Ca2 N2 Zn1(110) in No. 139 was studied in r2SCAN+rVV10, where its ionization potential equals 3.70 eV. Within r2SCAN+rVV10, Cs2 O9 Zn8(0001) in No. 166 is found to have an ionization potential of 2.06 eV. Within r2SCAN+rVV10, the (0001) surface of TiSi2N4 in P-3m1 is found to have an ionization potential of 6.22 eV. Within r2SCAN+rVV10, the (110) facet of CsNO2 (cesium nitrite) in No. 44 is found to have an ionization potential of 4.34 eV. Within r2SCAN+rVV10, B1 Cs3 N2(100) in No. 139 is found to have an ionization potential of 1.32 eV. wurtzite indium nitride(10-10) in No. 186 was studied in r2SCAN+rVV10, where its ionization potential equals 5.28 eV. The (0001) facet of RhO2H (rhodium oxyhydroxide) in No. 166 was studied in r2SCAN+rVV10, where its ionization potential equals 3.90 eV. Be1 N2 Ti1(0001) in No. 164 was studied in r2SCAN+rVV10, where its ionization potential equals 6.29 eV. Within r2SCAN+rVV10, Cu1 Te2 Y1(10-10) in No. 186 is found to have an ionization potential of 5.03 eV. Within r2SCAN+rVV10, Ac1 Li1 Te2(111) in No. 225 is found to have an ionization potential of 4.92 eV. The (0001) surface of Ba5Al4Si4H6 in R-3m was studied in r2SCAN+rVV10, where its ionization potential equals 3.03 eV. Li2 Rb1 Sb1(111) in No. 225 was studied in r2SCAN+rVV10, where its ionization potential equals 1.66 eV.